Computed values

Task: estimate the HSE06-D3(BJ)//r2SCAN+rVV10 with a CCSD(T) cluster correction result for the reaction O-Si(OEt)3* + N2H4 → O-Si(OEt)2(NHNH2)* + EtOH (co-reactant's ligand exchange; following O-H* + Si(OEt)4 → O-Si(OEt)3* + EtOH; the grafted Si is bonded to one O of the surface) on α-cristobalite SiO<sub>2</sub>(101) with a single-silanol surface concentration of 4.9 × 10¹⁴ cm⁻² (lateral cell size 1.63 nm²) (remark: r2SCAN+rVV10 missed its lab check on barriers; a higher saddle may lie on the way).
Answer: transition-state energy above the adsorbed reactants 1.54 eV, energy of the transition state with respect to the infinitely separated reactants 0.67 eV, E<sub>a</sub>,rev (from adsorbed products) 0.68 eV and overall barrier for reaction and desorption, taken as the largest uphill energy difference from any earlier to any later state 1.54 eV

Q: What does ωB97X-D3(BJ) give for the gas-phase reaction Ni(CH<sub>2</sub>CHCH<sub>2</sub>)<sub>2</sub> + CH<sub>3</sub>CH<sub>2</sub>OH → Ni(CH<sub>2</sub>CHCH<sub>2</sub>)(CH<sub>3</sub>CH<sub>2</sub>O) + CH<sub>3</sub>CHCH<sub>2</sub>?
A: The new Ni–O bond length in the first product is 1.74 Å, the MBO of the newly formed Ni–O bond in product 1 is 0.89, the Hirshfeld stockholder charge on the first product's nickel atom is 0.19 e, the r(H–C) for the bond formed in the second product is 1.10 Å and the Mayer bond order (MBO) of the newly formed H–C bond in the second product is 0.96.

Q: What does RPBE-D3//r2SCAN+rVV10 give for ZrCp(NMe2)3 adsorbed on hydroxylated monoclinic HfO2(001), with 7.6 bridging OH per nm² (coverage 0.95 per nm², intact) (remark: not checked against measurements; at best metastable, as a reacted form is lower in r2SCAN+rVV10)?
A: The E<sub>ad</sub> (negative values indicate attraction to the surface) is -1.02 eV.

Q: What does PBEsol (partly with r2SCAN force constants) + T-matrix and Boltzmann transport give for C on N's site in β-Si3N4 (P63/m) (2c (on the threefold axis) N site, charge +1, C relaxed off the site, no free-carrier scattering, 1e20 defects/cm³, averaged over directions) (remark: the same calculation in r2SCAN missed its lab check on dopants that give free carriers; this method makes the pure crystal's conductivity far too high)?
A: The LTC at 300 K with the defect modelled solely by its mass difference ΔM is 162 W/m-K.

Q: What does r2SCAN meta-GGA give for a Cl-for-Te substitution in ZnTe (charge state +1, C_3v symmetry)?
A: The ⟨d(Cl–Zn)⟩ (defect Cl, 3 neighbors, 64-site cell, 1 k-point) is 2.601 Å and the net spin magnetic moment is 0 μB.

Task: estimate the r2SCAN with semicore states result for an O atom (bonded to 4 In at 2.17 to 2.24 Å) in amorphous In-Ga oxide (In:Ga = 3:1) (defect-free, quenched sample 5) (remark: such values missed their lab check; a learned potential made the glass).
Answer: C_Q (e²qQ/h) of ¹⁷O 2.07 MHz

Q: What does DFT (PBEsol) give for 16-formula-unit rock-salt MgO supercell with 1 Hf_Mg and 1 V_Mg (lowest-energy configuration in the search, zero-stress geometry, symmetry I4/mmm) (remark: not checked against measurements)?
A: The calculated VBM–CBM gap is 4.50 eV.

Task: estimate the r2SCAN meta-GGA result for a Tc-for-Zr substitution in m-ZrO<sub>2</sub> (net magnetization 2 μB (q = -3), 1 μB (q = -4), metastable geometry for q = -4) (remark: one charge is never the lowest (negative U); the spin is unsure; one charge would lose its carrier to a band; the host also self-traps holes; from an extrapolated curve; such barriers missed their lab check, and real ones can be far lower).
Answer: Marcus barrier height for hole trapping at the defect with charge -4 2.38 eV

Q: What does PBEsol on r2SCAN geometries give for gallium interstitial in amorphous Hf<sub>41</sub>Si<sub>11</sub>N<sub>48</sub> (geometry-optimized from the largest cavities, site average) (remark: the same calculation in r2SCAN missed its lab check; a learned potential made the glass; single hops understate the barrier to diffusion)?
A: The minimum migration energy for one hop is 1.02 eV and the solution energy at the saddle point of the lowest-barrier hop, relative to bulk Ga is 1.69 eV.

Task: estimate the RPBE//r2SCAN+rVV10 result for the etch step (*Ge)2(*SiCl)GeCl → (*Ge)2GeCl2 + *Si (Cl moving from its neighbour; once the site has reacted with 1 Cl2) on bare (100) surface of Si<sub>0.5</sub>Ge<sub>0.5</sub>, p(2×2) reconstructed with tilted dimers (1.22 nm² slab model) (remark: not checked against measurements; one random arrangement of the alloy; other bonds change too; the product isn't quite the equation's).
Answer: reaction energy 0.31 eV

Task: estimate the PBEsol (partly with r2SCAN force constants) + T-matrix result for interstitial Ni in diamond cubic Si (Fd-3m) (neutral) (remark: not checked against measurements; rough, as an atom is too loosely held to be harmonic).
Answer: lowest phonon resonance frequency (sharp or broad resonance) in the scattering phase shifts 1.6 THz

Q: What does optB88-vdW on rev-vdW-DF2 geometries give for an ordered monolayer of the carboxylic acid C13H10O2 (R-COOH → RCOO* + ½ H2, R = biphenyl-4-yl) on (111) face of bare silver (molecules packed at 4.63 per nm², 2 to a cell) (remark: this kind of calculation missed its lab check; such changes were mostly too negative; noisy by about 0.05 eV)?
A: The work function change upon coating is -0.81 eV.

Task: estimate the HSE06 hybrid DFT result for monoclinic (P21/c) Hf0.5Zr0.5O2 with Ho on 18.8% of the cation sites and compensating vacancies on 4.69% of the O sites (stress-free, one quasi-random Hf13Zr13Ho6O61 cell) (remark: not checked against measurements; 4f levels left out).
Answer: calculated VBM–CBM gap (counting any defect levels) 5.28 eV

Q: What does HSE06-D3(BJ)//r2SCAN+rVV10 give for the reaction O-H* + Ti(NMe2)4 → O-Ti(NMe2)3* + HNMe2 (first ligand exchange) on hydroxylated bixbyite Y<sub>2</sub>O<sub>3</sub>(111) surface with a bridging OH density of 3.1 nm⁻² (lateral cell area of 1.94 nm²) (remark: r2SCAN+rVV10 missed its lab check on barriers; a higher saddle may lie on the way)?
A: The TS energy vs. separated reactants is -1.31 eV and the activation energy of the reverse reaction starting from the adsorbed products is 1.48 eV.

Q: What does rev-vdW-DF2 give for CH2CH2OH adsorbed on Rh(111) precovered with 1.9 (Cp) per nm² (1.57 nm² cell) (remark: this method missed its lab check on clean surfaces; the clean surface's cell may differ in width)?
A: The coverage-induced change in adsorption energy from the clean surface (positive if weaker) is 0.14 eV.

Q: What does DD-PBE0 give for one Cl atom replacing one O atom in amorphous Ga-Zn oxide (Ga:Zn atomic ratio 1:2) (O site, d(Ga–O) = 1.86, 1.88 Å and d(Zn–O) = 1.96 Å in the defect-free cell) (remark: a learned potential made the glass; not checked against measurements; one site in one model; includes a lasting rearrangement of the glass)?
A: The Fermi level, counted upwards from the conduction band minimum, at which the ion takes two electrons and parts into a neutral O vacancy and a distant ion (charge +1) is -0.49 eV.

Q: What does DD-RSH-CAM give for an Ag-for-Al substitution in GaAlSb<sub>2</sub> (P-4m2) (alloy with ordered site occupancies) (remark: spin-orbit coupling matters here, and is left out; may be too deep; less sure for a partly filled d or f shell)?
A: The (−/2−) level relative to the valence band maximum is 0.57 eV and the (−/2−) level's depth below the conduction band minimum is 0.59 eV.

Task: estimate the HSE06 hybrid DFT result for a Pb-for-Zn substitution in ZnO (uncharged).
Answer: on-site force constant of Pb along the softest direction 11.6 eV/Å², intermediate principal value of the onsite force-constant tensor Φ<sub>ii</sub> of the lead atom 12.2 eV/Å² and on-site spring constant k<sub>max</sub> of lead in the direction of greatest stiffness 12.2 eV/Å²

Q: What does HISS give for Si on Hf's site near the interface of HfO2 on Si(001) (interface 2 (bottom Si(001) face against a-HfO<sub>2</sub>), d = 2.4 Å into the HfO<sub>2</sub>, site bonded to 7 O atoms) (remark: one site in one model; shallow levels aren't counted)?
A: The most stable charge state over the full Si bandgap is 0.00 e.

Task: estimate the optB88-vdW//rev-vdW-DF2 result for the reaction CH3OH* → CH2OH* + H* on Ru(0001) precovered with 1.3 hfac per nm² (1.59 nm² cell, hfac: hexafluoroacetylacetonate) (remark: the same calculation in rev-vdW-DF2 missed its lab check on clean surfaces' barriers).
Answer: reaction barrier measured from the adsorbed reactant 0.88 eV and E<sub>a</sub> of the reverse step, with the products adsorbed apart as the reference 0.89 eV

Task: estimate the HSE06 hybrid DFT result for a defect pair of a Sc-for-Si substitution and a Mg-for-Si substitution in 4H-SiC (4H polytype, charge -1, spin 1, on the hexagonal site of Si and the quasi-cubic site of Si, about C1 symmetry, nucleus: Si with 4 C at 1.85 to 1.89 Å, 3.44 Å from the atom with the most spin) (remark: the ground state is unsure).
Answer: Voronoi spin population of the atom 0.003 electrons, integrated s spin density inside the atomic PAW sphere -0.003 electrons, p contribution to the site's PAW-sphere spin magnetisation -0.005 electrons and d contribution to the site's PAW-sphere spin magnetisation 0.010 electrons

Q: What does RPBE//r2SCAN+rVV10 give for the etch step (*P)2(*PH)GaCl → the surface without it + GaCl(g) (GaCl leaving; once the site has reacted with 1 HCl) on clean GaP(110) slab (A = 1.25 nm² per surface cell) (remark: not checked against measurements; a spin crossing wasn't calculated; a structure isn't fully relaxed; it's only for a move to another site; its electronic state is in doubt; the saddle may be that of another motion)?
A: The kinetic barrier is 2.63 eV and the E<sub>a</sub>,rev (from the adsorbed products) is 1.26 eV.

Q: What does r2SCAN meta-GGA give for a Zn atom (bonded to 4 O; 3.11 Å from the defect) at interstitial H (charge -1; as H on metal; nearest metals Zn at 1.7 Å, Zn at 1.9 Å, Zn at 2.5 Å, Zn at 2.8 Å and Zn at 3.1 Å) in a-InGaZnO (In:Ga:Zn = 2:1:3) (remark: such values missed their lab check; a learned potential made the glass; usually not the lowest form at this charge; includes a lasting rearrangement of the glass)?
A: The ⁶⁷Zn quadrupolar coupling constant C_Q is -19.7 MHz and the asymmetry parameter of the nuclear quadrupole interaction is 0.35.

Q: What does harmonic transition-state theory on RPBE//rev-vdW-DF2 give for the reaction HCOOH* → HCO* + OH* on Mo(110) precovered with 2.7 CH2CHCH2 per nm² (1.12 nm² cell) (remark: any barrier to entering the layer is left out)?
A: The base-10 logarithm of the reaction probability per incident gas molecule at 300 °C, if not blocked by the layer is -4.7.